fluorinated monoclinic ZrO2(-111), with 18.0 F per nm², reaction Zr(HCOO)2* + 2 F* → Zr vacancy + ZrF2(HCOO)2(g) at a top Zr atom (originally bonded to 6 F; already out on the surface, 6.4 Å from its lattice site), in a rebuilt form of the surface, 1.33 nm² cell by HSE06-D3(BJ)//r2SCAN+rVV10 (remark: not checked against measurements; includes a rearrangement of the surface; the surface has many rebuilt forms, and lower ones may exist; the surface is metastable, as it has a lower form) → desorption energy of the etch product 3.58 eV
rutile GeO₂ [P4₂/mnm], Ge-site Ni (Ni_Ge), charge -2, spin 1, about D2h symmetry, nucleus: Ni with 6 O at 1.99 to 2.01 Å, part of the defect and with the most spin by r2SCAN on HSE06 geometries (remark: not checked against measurements) → quadrupole coupling eQVzz/h of ⁶¹Ni -0.86 MHz
wurtzite GaN [P6₃mc], O–vacancy defect pair (O_N–v_N), M_tot = 0 μ_B at q = +2, M_tot = 1 μ_B at q = +1, metastable state at q = +2 by r2SCAN meta-GGA (remark: the pair isn't bound at some charges; such values missed their lab check) → relaxation energy (charge +2, from the geometry of charge +1) 0.73 eV, Huang Rhys factor (charge +2, from the geometry of charge +1) 25, effective phonon energy (charge +2, along the +2/+1 configuration coordinate) 25 meV, relaxation energy (charge +1, from the geometry of charge +2) 0.65 eV, Huang Rhys factor (charge +1, from the geometry of charge +2) 22, effective phonon energy (charge +1, along the +2/+1 configuration coordinate) 25 meV
amorphous indium gallium zinc oxide with an atomic ratio of In:Ga:Zn = 3:1:1, Zn atom (bonded to 3 O; to 4 O without the defect; 3.47 Å from the defect) at an O vacancy (charge 0; the missing O was bonded to 2 In and 1 Ga; nearest metals In at 1.4 Å, Ga at 1.8 Å, In at 2.9 Å, In at 3.3 Å and Zn at 3.5 Å) by HSE06 on r2SCAN geometries (remark: such values missed their lab check; a learned potential made the glass; includes a lasting rearrangement of the glass) → quadrupole coupling C_Q of ⁶⁷Zn 45.9 MHz
quartz (SiO₂) [P3₂21], Zr–Li defect pair (Zr_Si–Liᵢ), global-minimum configuration found for each charge state by HSE06 hybrid DFT (remark: the supercell may bias an open shell's anisotropy; not checked against measurements) → change in formation energy at a hydrostatic volume change of -1.5% (charge 0) 146 meV, change in formation energy at a hydrostatic volume change of +1.5% (charge 0) -147 meV, change in formation energy at -1% strain under uniaxial stress along [100] in the most favourable orientation (charge 0) 48 meV, change in formation energy at +1% strain under uniaxial stress along [100] in the most favourable orientation (charge 0) -160 meV
dissociation of adsorbed N₂H₄ into NH₂NH* and H* on Rh(111) bearing 1.3 hexafluoroacetylacetonate per nm², 1.57 nm² cell, hfac: hexafluoroacetylacetonate by rev-vdW-DF2 (remark: this method missed its lab check on clean surfaces' barriers; any barrier to entering the layer is left out) → energy of the transition state relative to the gas-phase reactant -1.08 eV
clean (100) surface of copper, C atom (bonded to 3 H and Si; one of 2 alike) of intact adsorbed SiMe2(NMe2)2, surface concentration Γ = 0.99 nm⁻² by r2SCAN on r2SCAN+rVV10 geometries (remark: the hole is probably overscreened in this small cell) → Bader charge of C (with the core hole, counting its charge) -1.46 e, adsorbate's gain of Bader electrons with the core hole (which overstates the charge transfer) 0.42
AlN [P6₃mc], Al primary knock-on atom (PKA), wurtzite phase, primary knock-on atom with 4 N nearest neighbors, 192-atom simulation cell, T = 0 K, initial velocity along [-0.73 1 -0.27 -0.28], 43° from the vector to a nearest neighbor, aimed 1.0 Å wide of the N atom 3.5 Å ahead, one 88.7 eV recoil event by r2SCAN meta-GGA (remark: not checked against measurements) → potential energy over the perfect crystal's (at the trajectory's highest frame) 64.79 eV
w-GaN with 4.17% As on the anion sublattice, Ga₄₈N₄₆As₂ supercell, zero stress by HSE06 hybrid DFT (remark: not checked against measurements) → static permittivity perpendicular to c (at fixed strain) 9.69, static permittivity along c (at fixed strain) 11.04
4H-SiC, B–F defect pair (B_Si–F_C), 4H polytype, charge +1, spin 1/2, on the hexagonal site of Si and the quasi-cubic site of C, about C1 symmetry, nucleus: Si with 3 C at 1.84 to 1.85 Å, with the most spin by HSE06 hybrid DFT (remark: this charge is never the stable one; the isotropic part lacks core polarization) → principal ²⁹Si hyperfine value (smallest in size) -208 MHz, principal ²⁹Si hyperfine value (middle in size) -208 MHz, principal ²⁹Si hyperfine value (largest in size) -384 MHz
diamond cubic Si [Fd3̄m], Ge–Se defect pair (Ge_Si–Se_Si), charge +1, spin 1/2, about C3v symmetry, nucleus: Si with 4 Si at 2.35 to 2.36 Å, 5.78 Å from the atom with the most spin, mean of 3 alike by HSE06 hybrid DFT (remark: probably depends on the cell's size; the isotropic part lacks core polarization) → principal ²⁹Si hyperfine value (smallest in size) -16.0 MHz, principal ²⁹Si hyperfine value (middle in size) -16.1 MHz, principal ²⁹Si hyperfine value (largest in size) -17.7 MHz
gaseous In(iPr-fmd)2, name: bis(N,N'-diisopropylformamidinato)indium by G0W0@ωB97X-D3(BJ)//ωB97X-D3(BJ) (remark: not checked against measurements) → binding energy of occupied level 7 (counted from the highest, with levels of like energy grouped) 10.5 eV, binding energy of occupied level 8 (counted from the highest, with levels of like energy grouped) 11.4 eV, binding energy of occupied level 9 (counted from the highest, with levels of like energy grouped) 11.9 eV, binding energy of occupied level 10 (counted from the highest, with levels of like energy grouped) 12.0 eV, binding energy of occupied level 11 (counted from the highest, with levels of like energy grouped) 12.2 eV, binding energy of occupied level 12 (counted from the highest, with levels of like energy grouped) 12.6 eV
gaseous V(O)Et3, name: triethyloxovanadium by binary-encounter-Bethe (BEB) theory on G0W0 levels//ωB97X-D3(BJ) (remark: not checked against measurements) → electron-impact ionization rate coefficient (Maxwellian electrons, kT = 2 eV) 5.4e-16 m³/s, electron-impact ionization rate coefficient (Maxwellian electrons, kT = 3 eV) 4.5e-15 m³/s, electron-impact ionization rate coefficient (Maxwellian electrons, kT = 5 eV) 3.1e-14 m³/s, electron-impact ionization rate coefficient (Maxwellian electrons, kT = 10 eV) 1.6e-13 m³/s
clean (111) surface of iridium, surface Ir atom (bonded to 9 Ir, and to Hf of the adsorbate; 0.1 Å above the adsorbate-free surface's top heavy atom; one of 2 alike) beside intact adsorbed HfCp(NMe2)3, surface concentration Γ = 0.98 nm⁻² by PBEsol ΔSCF on r2SCAN+rVV10 geometries (remark: its lab check passed, but had no case like this; partly dissociated, with a bond stretched by over 18%) → core-level Ir 4f7/2 binding energy (from the Fermi level, calibrated to one measured line) 60.30 eV, core-level Ir 4f7/2 binding-energy shift (relative to the substrate's own line) -0.50 eV
Ga_Si near the SiO₂/Al₀.₂₅Ga₀.₇₅N heterointerface on the polar faces, 2.3 Å into amorphous SiO₂ from interface 1 (metal-polar Al₀.₂₅Ga₀.₇₅N(0001)/SiO₂), site bonded to 4 O by TASK (remark: one site in one model; one charge is only metastable; includes a wider rearrangement of the stack; the same calculation in HSE06 missed its lab check) → transition level above valence band of Al0.25Ga0.75N (0/-1) -0.31 eV
aqueous-phase silicon–nitrogen bond hydrolysis assisted by H₃PO₄ in silicon nitride modeled as the Si(NH₂)₃-NHSi(OH)₃ cluster, 3 extra explicit H2O, [etchant] = 1 M, associative alternative to the lowest pathway found by ωB97M-V/SMD//B3LYP-D4 (remark: this method missed its lab check; ωB97M-V's Si-N barriers are far below those from measured etch rates) → Gibbs energy barrier at 25 °C (largest rise from the reactants or any minimum reached first) 86.9 kJ/mol
Ru₂₄Ta₃₆C₄₀ in amorphous form, quenched from the melt by r2SCAN on PBEsol geometries (remark: some light atoms bonded to each other; one sample is partly crystalline; a learned potential made the glass) → rough share of the projected density of states at the Fermi level (on Ru) 49 %, rough share of the projected density of states at the Fermi level (on Ta) 43 %, rough share of the projected density of states at the Fermi level (on C) 8 %
amorphous indium gallium zinc oxide with an atomic ratio of In:Ga:Zn = 2:1:3, O atom (bonded to 4 In; to 3 In without the defect; 3.20 Å from the defect) at an O vacancy (charge 0; the missing O was bonded to 3 In and 1 Zn; nearest metals In at 1.7 Å, Zn at 1.9 Å, In at 2.5 Å, In at 2.6 Å and In at 3.2 Å) by r2SCAN meta-GGA (remark: such values missed their lab check; a learned potential made the glass; includes a lasting rearrangement of the glass) → quadrupole coupling C_Q of ¹⁷O -2.36 MHz, field-gradient asymmetry η 0.86
amorphous oxide of Ga and Zn in the atomic ratio 1:1, Zn atom (bonded to 4 O; 3.35 Å from the defect) at interstitial H (charge -1; as a hydroxyl; nearest metals Ga at 2.5 Å, Ga at 2.6 Å, Zn at 2.6 Å, Zn at 2.9 Å and Zn at 3.4 Å) by HSE06 on r2SCAN geometries (remark: such values missed their lab check; a learned potential made the glass; metals trap two of the electrons; includes a lasting rearrangement of the glass) → quadrupole coupling C_Q of ⁶⁷Zn -10.4 MHz
amorphous indium gallium zinc oxide with an atomic ratio of In:Ga:Zn = 5:1:3, Zn atom (bonded to 4 O; 3.97 Å from the defect) at an O vacancy (charge 0; the missing O was bonded to 4 In; nearest metals In at 1.8 Å, In at 1.9 Å, In at 1.9 Å, In at 3.6 Å and In at 3.7 Å) by r2SCAN meta-GGA (remark: not checked against measurements; a learned potential made the glass; with the core hole its sign may differ) → initial-state Zn 1s binding-energy shift (relative to its element's mean in the defect-free film) -0.44 eV, initial-state Zn 1s binding-energy shift (relative to the same atom without the defect) 0.05 eV
hydroxylated monoclinic HfO2(-111), with 2.3 terminal OH and 2.3 bridging OH per nm², S atom (bonded to 3 F, and to O of the surface) of intact adsorbed SF4, coverage 0.76 per nm² by r2SCAN on r2SCAN+rVV10 geometries (remark: partly dissociated, with a bond stretched by over 18%; at best metastable, as a reacted form is lower; less sure, as electrons probably drifted into a level that the hole pulls down) → Bader charge of S (with the core hole, counting its charge) 2.07 e, adsorbate's gain of Bader electrons with the core hole (which overstates the charge transfer) 0.48
ordered AlSb₀.₁₂₅As₀.₈₇₅ [F4̄3m], interstitial Li atom (Liᵢ), chemically ordered alloy by HSE06 hybrid DFT → distance from the Li atom to its nearest neighbour, As (charge +1) 2.48 Å
bare RuAl(110), ordered monolayer of the phosphonic acid C2H7O3P (R-PO(OH)2 → RPO3H* + ½ H2, R = ethyl), 3.99 molecules per nm², 1 per cell by optB88-vdW on rev-vdW-DF2 geometries (remark: not checked against measurements; r2SCAN+rVV10's magnetism here may be an artefact) → reaction energy per molecule (from the uncoated surface and the gas, negative if favourable) -2.28 eV
NbSi₂ [P6₂22], unsupported nanowire of diameter 0.97 nm with its axis along [101̄0], made, 42-atom Nb₁₄Si₂₈ repeat unit, axial transport at 300 K by PBEsol on rescaled r2SCAN geometries (remark: not checked against measurements) → ballistic conductance 2.50 G₀, ballistic conductance per cross-sectional area 0.264 ×10¹⁵ S/m², ratio to the bulk's ballistic conductance per area 0.758, ratio to the bulk's conductivity (at the same constant relaxation time) 0.560
sublimation Zn4(C5H9O2)4(Et)4(s) → Zn4(C5H9O2)4(Et)4(g) (C5H9O2 has SMILES [O-]CC1CCCO1), molecular solid, space group: I41/a, formula units per primitive cell: 2 by PBE0-D4//rev-vdW-DF2 (remark: the same calculation in rev-vdW-DF2 missed its lab check on differences between like compounds) → static sublimation energy (no vibrations) 159.1 kJ/mol, sublimation enthalpy at 298 K 157.8 kJ/mol, D4 dispersion part of the static sublimation energy 186.2 kJ/mol
amorphous oxide of In and Zn in the atomic ratio 2:1, H atom (of a hydroxyl; nearest O at 0.983 and 1.95 Å; its O has In at 2.22 Å (which has 6 O), In at 2.25 Å (6 O), In at 2.37 Å (6 O)) at interstitial H (charge +1; as a hydroxyl; nearest metals In at 2.7 Å, In at 2.8 Å, Zn at 2.8 Å, In at 2.9 Å and In at 3.1 Å) by r2SCAN meta-GGA (remark: such values missed their lab check, which had only other elements; a learned potential made the glass) → quadrupole coupling C_Q of ²H 0.243 MHz, field-gradient asymmetry η 0.03
H₂ adsorbed on monolayer WS₂ (freestanding), molecularly adsorbed at 0.72 per nm² by rev-vdW-DF2//r2SCAN+rVV10 (remark: not checked against measurements) → adsorption energy (negative if bound) -0.04 eV
zinc-blende GaP [F-43m], Os on Ga's site, net spin 1 μB at charge 0 and 2 μB at charge -1 by DD-r2SCAN (remark: the spin is unsure; such values missed their lab check) → emission width at 0 K (electron capture at charge 0) 0.14 eV, emission width at 0 K (hole capture at charge -1) 0.15 eV
Pt_4 on single-layer MoTe₂, prior to any reaction with the substrate by rev-vdW-DF2 (remark: the same calculation in r2SCAN+rVV10 missed its lab check) → energy of the heaped or upright form less the flat-lying form -0.70 eV
SnO₂ (110) surface [P4₂/mnm], rutile structure, 16.8 Å thick slab, O-terminated on both sides, relaxed in a (1×1) surface cell, cleaved between atomic planes 0.75 Å apart by r2SCAN meta-GGA (remark: may be a surface state) → depth of the highest filled level below the vacuum level 7.66 eV
amorphous oxide of In and Zn in the atomic ratio 1:1, O atom (bonded to 4 In; 2.53 Å from the defect) at an O vacancy holding two H (charge 0; as two H on metals; the missing O was bonded to 2 In and 2 Zn; nearest metals Zn at 2.0 Å, In at 2.1 Å, Zn at 2.5 Å, In at 2.7 Å and In at 3.4 Å) by r2SCAN meta-GGA (remark: such values missed their lab check; a learned potential made the glass; the structure isn't a minimum in HSE06) → quadrupole coupling C_Q of ¹⁷O 2.12 MHz, field-gradient asymmetry η 0.27
aqueous [WOF(OH)4]²⁻, octahedral, doublet by B3LYP-D4/C-PCM with 12 explicit outer waters → mean bond length from W to F 2.165 Å, mean bond length from W to oxo 1.745 Å, mean bond length from W to hydroxide 2.032 Å, number of hydrogen bonds donated to the outer waters 3, number of hydrogen bonds accepted from the outer waters 9